Simulation summary

| formula | space group | theory | remark | E_form [eV/atom] |
|---|---|---|---|---|
| cadmium pyroniobate | #12 | SevenNet-0 (machine-learned potential) | - | -2.08 |
| NiBiTe | #156 | r2SCAN-L | doubtful: it includes the strain energy of another functional's geometry | -0.16 |
| Ti2Co3Cu3 | #69 | DFT (PBEsol) | - | -0.21 |
| SrAgAl6 | P4/mmm | r2SCAN+SOC | - | -0.18 |
| Ta4Nb4Co | I4/mmm | DFT-LDA | doubtful: it includes the strain energy of another functional's geometry | 0.01 |
| Ti2MnS6 | #12 | rVV10 | - | -1.18 |
| MgCu2In2S5 | #8 | PET-MAD-S 1.6 (machine-learned potential) | - | -0.85 |
| Au4As4Se3S | P1 | r2SCAN+D3(BJ) | - | -0.11 |